Calculated properties

rev-vdW-DF2 run on layer of atomic H on the Rh(100) surface, 10.4 H atoms per nm² (remark: this method missed its lab check on pure metals) finished: mean E_ads per H vs. ½ H2(g), negative = exothermic = -0.51 eV
rev-vdW-DF2 run on a layer of atomic H on the Ni/Si-terminated NiSi(010) surface, axes b < a < c, 10.4 H atoms/nm² (remark: this method missed its lab check on pure metals) finished: mean E_ads per H vs. ½ H2(g), negative = exothermic = -0.35 eV
RPBE on rescaled rev-vdW-DF2 geometries run on a layer of atomic H on the Ru(10-11) surface, 10.6 H atoms/nm² (remark: the same calculation in rev-vdW-DF2 missed its lab check on pure metals) finished: mean E_ads per H vs. ½ H2(g), negative = exothermic = -0.46 eV